Computed values

Task: estimate the r2SCAN molecular dynamics result for the recoil ejection of F from the surface of initially bare diamond(100), with symmetric dimers (2×1), then modified (added F: 2.0 per nm²) (kick along the outward normal to the F atom, which has 1 F-C bond to the surface and is outermost, 1.01 nm² cell at 0 K, one trajectory after a recoil of 5.804 eV).
Answer: ΔE$_{pot}$ at 7.44 fs 1.72 eV, ΔE$_{pot}$ at 17.06 fs 3.52 eV, ΔE$_{pot}$ at 30.3 fs 4.41 eV and ΔE$_{pot}$ at 45.85 fs 4.57 eV

Q: What does r2SCAN give for an In atom (with a share of the trapped electrons; neighbours O at 2.18, 2.19, 2.19, 2.21 and 2.53 Å; nearest metal In at 2.86 Å; 3.7 Å from the defect) at interstitial H (charge -1; as a hydroxyl; nearest metals Ga at 2.5 Å, Ga at 2.6 Å, Ga at 2.8 Å, Ga at 3.0 Å and Ga at 3.2 Å) in amorphous In-Ga mixed oxide with a molar In-to-Ga ratio of 1:5 (remark: a learned potential made the glass; metals trap two of the electrons, and in HSE06 such forms are almost never as stable as charge +1; includes a lasting rearrangement of the glass)?
A: The n$_s$(defect) − n$_s$(no defect) within the same atom's sphere is 0.07.

Task: estimate the transition-state theory on rev-vdW-DF2//r2SCAN+rVV10 result for the ligand transfer F* + HI → I* + HF, which hands I to a top Si atom (originally bonded to 3 O and 1 F) on amorphous SiO2 with 4.1 F per nm² (1.45 nm² cell) (remark: r2SCAN+rVV10 missed its lab check on barriers; one patch of a glass that a learned potential made; the surface is metastable, as it has a lower form).
Answer: log10 of the rate per empty site in s⁻¹ for gas-phase reactant at 1 Torr crossing the barrier at 150 °C -17.4, log10 of the rate per empty site in s⁻¹ for gas-phase reactant at 1 Torr crossing the barrier at 250 °C -13.6, log10 of the rate per empty site in s⁻¹ for gas-phase reactant at 1 Torr crossing the barrier at 350 °C -11.0, log10(k/s⁻¹) from the adsorbed state at 150 °C -9.8, log10(k/s⁻¹) from the adsorbed state at 250 °C -5.7 and log10(k/s⁻¹) from the adsorbed state at 350 °C -2.9

Task: estimate the ωB97X-D3(BJ) result for the gas-phase ligand exchange SiH2(OCH3)2 + SiH4 → SiH3OCH3 + SiH3OCH3.
Answer: ΔS$_r$(T = 298 K, P = 1 bar) 28.9 J/(mol K) and ZPE correction to ΔH$_{rxn}$ 1.5 kJ/mol

Q: What does r2SCAN+rVV10 give for a Pca2_1 ZrO$_2$ (001) slab in vacuum (6 cation layers) (c-axis polarization, (1×2) surface cell, passivated with 2 OH⁻ at the positive polar face and 2 H⁺ at the negative polar face, 1 Al on Zr sites plus 1 F on O sites in a 53 Å² cell, dopants in the top cation layer at the negative polar face) (remark: not checked against measurements)?
A: The mean change on doping in the bond vectors of cation layer 1, counted from the polarization's positive face is 0.00 Å, the mean change on doping in the bond vectors of cation layer 2, counted from the polarization's positive face is 0.01 Å, the mean change on doping in the bond vectors of cation layer 3, counted from the polarization's positive face is 0.02 Å, the mean change on doping in the bond vectors of cation layer 4, counted from the polarization's positive face is 0.05 Å, the mean change on doping in the bond vectors of cation layer 5, counted from the polarization's positive face is 0.16 Å and the mean change on doping in the bond vectors of cation layer 6, counted from the polarization's positive face is 0.37 Å.

Task: estimate the r2SCAN ΔSCF on r2SCAN+rVV10 geometries result for a C atom (in C4H12N2Sn; bonded to 3 H and N; C-N 1.44 Å; one of 2 alike) of reacted Sn(NMe2)4 (split into C4H12N2Sn (on Al and N), C2H6N (on Al and N) and C2H6N (on Al)) on bare AlN(10-10) (coverage 0.59 per nm²) (remark: its lab check passed, but had no case like this; other products may be lower).
Answer: C 1s core ionization energy (relative to the vacuum level of the surface with no adsorbate, calibrated using one experimental peak) 289.67 eV

Q: What does r2SCAN give for F at an interstitial site (F$_{i}$) in Nb$_2$N (P$\bar{3}$1m) (ground-state configuration, F adjacent to 4 Nb and 3 N, F$_2$ gas as the F reservoir) (remark: not checked against measurements)?
A: The solution energy without ZPE correction is -0.87 eV and the ZPE-corrected solution energy is -0.81 eV.

Q: What does DD-PBE0 on HSE06 geometries give for Be on Ga's site next to O on As's site in zinc-blende GaAs (F-43m) (charge -1, spin 1/2, about Cs symmetry, nucleus: O with 1 Be at 1.62 Å and 2 Ga at 2.02 Å, part of the defect, 3.08 Å from the atom with the most spin) (remark: this charge is never the stable one)?
A: The ¹⁷O isotropic hyperfine coupling constant is -109 MHz, the ¹⁷O anisotropic HFCC A$_{aniso}$ (A∥ = A$_{iso}$ + 2A_aniso) is -7.32 MHz, the ¹⁷O NQCC is 5.69 MHz and the Voronoi atomic spin population ρ is 0.080 electrons.

Q: What does r2SCAN + one-dimensional multiphonon theory with HSE06 coupling give for a F atom occupying an O lattice site (F$_{O}$) in sinoite (Si$_2$N$_2$O) (net magnetization 1 μB (q = 0), 0 μB (q = -1), metastable geometry for q = -1) (remark: one charge is never the lowest (negative U); such values missed their lab check badly, and real capture can be far faster)?
A: The direct NMP electron capture cross section, 300 K, charge state 0 is 4e-14 cm².

Task: estimate the r2SCAN on r2SCAN+rVV10 geometries result for the reaction Si-O + HCl → Si-Cl + H-O of one molecule with one Si-O bond in a-SiOCN (11 at.% H, Si$_{40}$O$_{40}$N$_{18}$C$_{10}$H$_{14}$ supercell) (at one 1.63 Å bond selected for low transition-state and product energies, attacked Si coordinated by 4 O, leaving O by 2 Si, Si–O–Si angle 144°) (remark: not checked against measurements; the glass is a bond-switching model).
Answer: insertion energy of the intact molecule from the gas phase to a site beside the bond in the empty glass -0.28 eV

Q: What does rev-vdW-DF2 give for Hf on one Ti site 0.2 Å below the TiN(100) surface (remark: this method missed its lab check on pure metals)?
A: The substitutional formation energy E$_{form}$ (Hf supplied by solid hafnium, Ti removed to solid titanium) is -0.19 eV and the segregation energy E$_{seg}$ with respect to the same type of site at a depth of 4.2 Å (negative if this site is favoured) is -0.45 eV.

Task: estimate the HSE06 on r2SCAN geometries result for an O atom (bonded to 2 In, 1 Ga and 1 Zn; to 2 In and 1 Ga without the defect; 3.63 Å from the defect) at interstitial H (charge -1; as a hydroxyl; nearest metals Zn at 2.4 Å, Zn at 2.7 Å, In at 2.7 Å, In at 2.9 Å and In at 2.9 Å) in amorphous mixed oxide of indium, gallium and zinc in the atomic proportions 3:1:1 (remark: such values missed their lab check; a learned potential made the glass; metals trap two of the electrons, and in HSE06 such forms are almost never as stable as charge +1; includes a lasting rearrangement of the glass).
Answer: ¹⁷O quadrupolar coupling constant C_Q 2.09 MHz